DFT results

MnO5Sr3 (P4/mmm, tetragonal) by r2SCAN+U → theoretical density 5.30 g/cc, energy relative to the most stable decomposition products 5 meV per atom
INaO4 (P3121, trigonal) by DFT (PBE) → theoretical density 2.52 g/cc, energy relative to the most stable decomposition products 148 meV per atom, cohesion energy 3.06 eV per atom; vs experimental value: INaO4 (tetragonal, I41/a): density = 4174 kg/m³, or 4.174 g/cm³ (298 K)
MoO9Te2Th (C2/c, monoclinic) by DFT (r2SCAN) → theoretical density 6.19 g/cc, energy relative to the most stable decomposition products -7 meV per atom, cohesion energy 5.34 eV per atom
IrMgSc2 (Fm-3m, cubic) by DFT (r2SCAN) → theoretical density 6.87 g/cc, energy relative to the most stable decomposition products 41 meV per atom, cohesion energy 4.82 eV per atom, density of states at the Fermi energy 0.86 per eV per atom
GdAgTiO4 (Pnma) by r2SCAN+U → theoretical density 5.93 g/cc, energy relative to the most stable decomposition products 99 meV per atom
Ag4Se5Sn3 (C2, monoclinic) by DFT (PBE) → theoretical density 6.52 g/cc, energy relative to the most stable decomposition products 35 meV per atom, cohesion energy 2.96 eV per atom
K3S4Ta (Cmc21, orthorhombic) by DFT (PBE) → theoretical density 2.89 g/cc, energy relative to the most stable decomposition products 16 meV per atom, cohesion energy 4.15 eV per atom
Ni3Ti (R-3m, rhombohedral) by DFT (r2SCAN) → theoretical density 8.16 g/cc, energy relative to the most stable decomposition products -96 meV per atom, cohesion energy 5.12 eV per atom, density of states at the Fermi energy 0.24 per eV per atom
CaIn4Ni (Cmcm, orthorhombic) by DFT (r2SCAN) → theoretical density 6.90 g/cc, energy relative to the most stable decomposition products 14 meV per atom, cohesion energy 3.10 eV per atom, density of states at the Fermi energy 0.33 per eV per atom
Cl2Sn (P31m, trigonal) by optB86b-vdW → theoretical density 4.06 g/cc; vs experimental value: Cl2Sn (Pnma): density = 3.9 g/cm³ (298 K)
La2MnO4 (I4/mmm, tetragonal) by r2SCAN+rVV10 → theoretical density 6.80 g/cc, cohesion energy 6.48 eV per atom, density of states at the Fermi energy 0.123 per eV per atom
CdCrF5 (C2/c, monoclinic) by r2SCAN+U → theoretical density 4.45 g/cc, energy relative to the most stable decomposition products 26 meV per atom
Cs2Rb2SeS3 (Pmm2) by DFT (r2SCAN) → theoretical density 3.04 g/cc, energy relative to the most stable decomposition products 19 meV per atom, cohesion energy 2.88 eV per atom
YCuAl3 (I4mm) by DFT (PBE) → theoretical density 4.23 g/cc, energy relative to the most stable decomposition products -6 meV per atom, cohesion energy 4.05 eV per atom, density of states at the Fermi energy 0.27 per eV per atom
H6MgSr2 (P-3m1, trigonal) by DFT (r2SCAN) → theoretical density 3.15 g/cc, energy relative to the most stable decomposition products 5 meV per atom, cohesion energy 2.69 eV per atom
CrNiO5V (C2/c, monoclinic) by r2SCAN+U → theoretical density 4.28 g/cc, energy relative to the most stable decomposition products 43 meV per atom
Cs19K5Sn24 (F-43m, cubic) by DFT (r2SCAN) → theoretical density 3.58 g/cc, energy relative to the most stable decomposition products 141 meV per atom, cohesion energy 2.24 eV per atom
BH2LiS (Cmme, orthorhombic) by DFT (r2SCAN) → theoretical density 0.93 g/cc, cohesion energy 3.53 eV per atom
Bi12Fe4K (Im-3, cubic) by DFT (r2SCAN) → theoretical density 9.61 g/cc, energy relative to the most stable decomposition products 231 meV per atom, cohesion energy 2.59 eV per atom, density of states at the Fermi energy 0.58 per eV per atom
GeMnNi4 (C2/m, monoclinic) by r2SCAN+rVV10 → theoretical density 8.93 g/cc, cohesion energy 4.73 eV per atom, density of states at the Fermi energy 0.569 per eV per atom
ZrTaTe (P4/nmm) by r2SCAN+rVV10 → theoretical density 9.54 g/cc, energy relative to the most stable decomposition products 157 meV per atom, cohesion energy 6.17 eV per atom, density of states at the Fermi energy 0.68 per eV per atom
Rb3AgO2 (C2/c) by DFT (r2SCAN) → theoretical density 4.22 g/cc, energy relative to the most stable decomposition products 28 meV per atom, cohesion energy 2.79 eV per atom
LuNiO3 (P21/c) by r2SCAN+U → theoretical density 9.10 g/cc, energy relative to the most stable decomposition products -11 meV per atom
Cr5CsSe6Te2 (C2/m, monoclinic) by DFT (PBE) → theoretical density 5.49 g/cc, energy relative to the most stable decomposition products 2 meV per atom, cohesion energy 3.56 eV per atom
Cr2O13Ta4 (C2/m, monoclinic) by r2SCAN+U → theoretical density 6.95 g/cc, energy relative to the most stable decomposition products 22 meV per atom
CrVO4-type O4SiTi by DFT (r2SCAN) → theoretical density 3.55 g/cc, energy relative to the most stable decomposition products 140 meV per atom, cohesion energy 6.49 eV per atom
La2CoAl6 (Fm-3m) by DFT (PBE) → theoretical density 4.61 g/cc, energy relative to the most stable decomposition products 53 meV per atom, cohesion energy 4.24 eV per atom, density of states at the Fermi energy 0.43 per eV per atom
Rh2O3(II)-type Ga2O3 by DFT (r2SCAN) → theoretical density 6.63 g/cc, energy relative to the most stable decomposition products 77 meV per atom, cohesion energy 4.85 eV per atom; vs experimental value: Ga2O3 (C2/m): cohesive energy = 4.94 eV per atom (heats of formation); Ga2O3 (α, R-3c): density = 6.44 g/cm³ (X-ray density)
LiRh2Bi (Fm-3m) by DFT (r2SCAN) → theoretical density 11.25 g/cc, energy relative to the most stable decomposition products 17 meV per atom, cohesion energy 3.98 eV per atom, density of states at the Fermi energy 0.52 per eV per atom
Na4SnSe4 (P-43m) by r2SCAN+rVV10 → theoretical density 3.40 g/cc, energy relative to the most stable decomposition products 219 meV per atom, cohesion energy 2.96 eV per atom; vs experimental value: Na4SnSe4 (tetragonal): density = 3.607 g/cm³ (single crystal, calculated from X-ray cell)
EuOs2Si2 (I4/mmm, tetragonal) by DFT (r2SCAN) → theoretical density 11.23 g/cc, energy relative to the most stable decomposition products -145 meV per atom, cohesion energy 6.19 eV per atom, density of states at the Fermi energy 0.77 per eV per atom
AsBeK (P63/mmc, hexagonal) by DFT (PBE) → theoretical density 2.95 g/cc, energy relative to the most stable decomposition products -74 meV per atom, cohesion energy 2.92 eV per atom